Simulation summary

1. SnIn₄Co₂Hf₄ in P2/m, #10: r²SCAN shear modulus 62 GPa, Young's modulus 155 GPa
2. TiMoGe in Pnma: r²SCAN shear modulus 96 GPa, Young's modulus 247 GPa
3. rock-salt HfN: r²SCAN shear modulus 164.3 GPa, Young's modulus 413 GPa; vs experiment: shear modulus 174 GPa (rock salt), Young's modulus 530 GPa (fcc)
4. gamma-In₂Se₃: r2SCAN+rVV10 shear modulus 14 GPa, Young's modulus 35 GPa